a single In adatom at a close-packed step of Au(100) by PBEsol → energy change for attachment to the step from the lower terrace, relative to the terrace site -0.120 eV
a single Pt adatom at a close-packed step of Ir(100) by PBEsol → energy change for attachment to the step from the lower terrace, relative to the terrace site -0.342 eV
single Zr atom adsorbed at the B step edge (triangular microfacet) of Pd(111) by r2SCAN+rVV10 (remark: the adatom is metastable, as it's lower once it enters or rearranges the surface; the program warned about an electronic state; the slab's magnetism may be an artefact) → energy change for attachment to the step from the lower terrace, relative to the terrace site -1.322 eV
single Ir atom adsorbed at the B step edge (triangular microfacet) of Hf(0001) by r2SCAN+rVV10 (remark: the adatom is metastable, as it's lower once it enters or rearranges the surface; the slab's magnetism may be an artefact) → energy change for attachment to the step from the lower terrace, relative to the terrace site -0.828 eV
single Ta adatom at a square-microfacet (A-type) step on the Cu(111) surface by PBEsol (remark: the adatom is metastable, as it's lower once it enters or rearranges the surface; functionals disagree on its spin) → energy change for attachment to the step from the lower terrace, relative to the terrace site -1.306 eV
Mn/Rh(100), single adatom at a close-packed step by PBEsol → energy change for attachment to the step from the lower terrace, relative to the terrace site -0.444 eV
Ta/Ni(100), single adatom at a close-packed step by RPBE (remark: the adatom is metastable, as it's lower once it enters or rearranges the surface) → energy change for attachment to the step from the lower terrace, relative to the terrace site -0.602 eV
a single Au adatom at an A step (with a square microfacet) of Ag(111) by r2SCAN+rVV10 → energy change for attachment to the step from the lower terrace, relative to the terrace site -0.660 eV
single Mg adatom at a square-microfacet (A-type) step on the Pt(111) surface by r2SCAN+rVV10 (remark: the slab's magnetism may be an artefact) → energy change for attachment to the step from the lower terrace, relative to the terrace site -0.960 eV
Sb/W(110), single adatom at a close-packed step by RPBE → energy change for attachment to the step from the lower terrace, relative to the terrace site -0.233 eV
a single Pt adatom at a close-packed step of V(110) by r2SCAN+rVV10 → energy change for attachment to the step from the lower terrace, relative to the terrace site -0.395 eV
single Ti adatom at a square-microfacet (A-type) step on the Al(111) surface by r2SCAN+rVV10 (remark: the adatom is metastable, as it's lower once it enters or rearranges the surface) → energy change for attachment to the step from the lower terrace, relative to the terrace site -1.224 eV
single Co adatom at a square-microfacet (A-type) step on the Zr(0001) surface by r2SCAN+rVV10 (remark: functionals disagree on its spin; the slab's magnetism may be an artefact) → energy change for attachment to the step from the lower terrace, relative to the terrace site -0.992 eV
single Sb adatom at a close-packed step of fcc Co(100) by RPBE → energy change for attachment to the step from the lower terrace, relative to the terrace site -0.271 eV
single Fe adatom at a square-microfacet (A-type) step on the Os(0001) surface by RPBE → energy change for attachment to the step from the lower terrace, relative to the terrace site -0.998 eV
single ruthenium adatom at the Si-substituted A step (square microfacet) of Ru(0001), Si in every third edge site by RPBE (remark: functionals disagree on its spin; the added element's arrangement is assumed) → energy change for attachment to the step from the lower terrace, relative to the terrace site -0.983 eV